DFT results

Compound; Symmetry; System; Method; Remark; Result
(100) NiCu surface; C2/m; 4.0 Å film; DFT-PBEsol; -; "average nearest-neighbour interatomic distance 2.421 Å; extent of the slab's atomic coordinates along the surface normal 2.083 Å; minimum interatomic distance 2.366 Å"
(110) NiCu₅ surface; C2/m; 9.8 Å film; PET-OMat-S (machine-learned potential); -; surface formation energy 1.80 J/m²
NiCuAl₂; P4/mmm; Pt(Ni), 25% Pt; AM05; -; D(E) averaged from about 0.4 eV below to about 0.4 eV above EF 0.255 states/eV per atom
(100) rutile VO₂ surface; P4₂/mnm; 6.9 Å film; DFT-PBE; -; "average nearest-neighbour interatomic distance 1.840 Å; extent of the slab's atomic coordinates along the surface normal 6.531 Å; minimum interatomic distance 1.785 Å"
Fe₄MnPdPt₂Ni₈; Fmm2; -; DFT-PBEsol; -; E_form -0.07 eV per atom
MnP-type PdSi; -; neutral V(Pd), 32-atom cell; DFT-PBEsol; -; D(E) averaged from about 0.4 eV below to about 0.4 eV above EF 0.267 states/eV per atom
Pb₂ZnO₃; P4mm; -; DFT (LDA); -; "computed largest Eg near the Fermi energy 1.367 eV; computed energy of the lowest unoccupied state relative to the highest occupied state 1.367 eV"
L12 Au3Ni; Pm-3m; (111) surface, 11.5 Å film; DFT-PBE; doubtful: it includes the strain energy of another functional's geometry; surface formation energy 0.82 J/m²
K2Hg2BiSb; P-6m2; neutral Bi-on-Sb antisite, 24-atom cell, from the pure elements; MACE-MPA-0 (machine-learned potential); -; defect formation energy 0.19 eV
Pd₂Au₃Ag; C2/m; -; DFT-r2SCAN; -; cell volume per atom 16.6 Å3/atom
β-brass (CuZn); Pm3̄m; (110) slab, 10.5 Å film; r²SCAN+D3(BJ); doubtful: it includes the strain energy of another functional's geometry; surface formation energy 1.73 J/m²
(010) HfTiN₂ surface; Pmmn; 4.4 Å film; r²SCAN+rVV10; doubtful: it includes the strain energy of another functional's geometry; surface formation energy 1.86 J/m²
(100) BiAlO₃ surface; C2/m; 11.8 Å film; PET-MAD-S 1.6+D3(BJ) (machine-learned potential); -; surface formation energy 0.43 J/m²
PdNiSi2; Pmn21; (100) surface, 6.8 Å film; DFT-PBEsol; -; workfunction 4.73 eV
(112̄0) MgZnNF surface; P6̄m2; 5.3 Å film; DFT-PBEsol; -; surface formation energy 0.72 J/m²
Ca₂MgP₂O₈; R3̄m; -; DFT-PBEsol; -; "direction-averaged optical dielectric constant 3.233; zero-frequency electronic refractive index (directional average) 1.798; extraordinary minus ordinary refractive index 0.042"